Simulation summary

Calculations on rhombohedral MgCN2 in R-3m ([11-20]–[1-100] shear strain: +2.25%) with PET-OMat-S (machine-learned potential) yield a strain energy Es of 0.844 meV per atom and a shear component of the stress tensor of 1.077 GPa.